DFT results

Compound  System  Theory  Remark  Result
fluorine interstitial defect in a-In-Zn-O, In/Zn = 1/3  at a site where it rests at charge -1 as a fluoride ion, with F bonded to Zn at 2.03 Å, Zn at 2.05 Å, Fermi level at the conduction band minimum, against ½F2  r²SCAN  a learned potential made the glass; not checked against measurements; one site in one model  formation energy at charge -1 -2.80 eV
Rh(100) with adsorbed CHCHCCHCH  -  optB88-vdW//rev-vdW-DF2  the same calculation in rev-vdW-DF2 missed its lab check  formation energy w.r.t. CH4(g) + H2(g) 3.90 eV
Ir(100) with adsorbed CH3CH2CH2C  -  r2SCAN+rVV10//rev-vdW-DF2  the same calculation in rev-vdW-DF2 missed its lab check  formation energy w.r.t. CH4(g) + H2(g) 1.84 eV
O-site F dopant in amorphous InGaZnO (In/Ga/Zn = 5/1/6)  at an O site originally bonded to Zn at 1.97 Å, In at 2.05 Å, In at 2.12 Å, Zn at 2.33 Å, Fermi level at the conduction band minimum, against ½F2 and ½O2  r²SCAN  a learned potential made the glass; not checked against measurements; one site in one model; includes a lasting rearrangement of the glass  formation energy at charge +1 -1.61 eV